Computed values

We ran r²SCAN+rVV10 on the orthorhombic MgHg2Se3 (1 3 0) surface (No. 44) and found that its surface energy is 0.4 J/m².
When monoclinic CaSc4O6 (No. 12) is calculated with r2SCAN meta-GGA, the density is 3.96 g/cm³, the energy above competing phases is 128 meV/atom, the cohesive energy is 6.59 eV/atom and the states at Fermi level is 0.33 per eV per atom.
We ran PET-MAD, anharmonic (SCPH), static frequency at 300 K, on a structure that the potential relaxed and DFT didn't on NaCl-type LuN (temperature: 300) and found that its static frequency of the lowest optical mode at Γ at 300 K by SCPH in a learned potential is 320 cm⁻¹.
When monoclinic MgPd3As (No. 12) is calculated with r²SCAN+rVV10, the bulk modulus is 132 GPa.
When Mn3Sn (Fm-3m) is calculated with r2SCAN meta-GGA, the formation energy is 0.0 eV per atom.
We ran r²SCAN+rVV10 on the (101) surface of Mn3FeGe2 (Amm2) and found that its surface energy is 1.4 J/m².
We ran r²SCAN+U on orthorhombic Sr2Mn2O5 (No. 55) and found that its bulk modulus is 121 GPa.
When trigonal Bi2SbTe3 (No. 164) is calculated with HSE06+D3, the calculated band gap is 0.0 eV.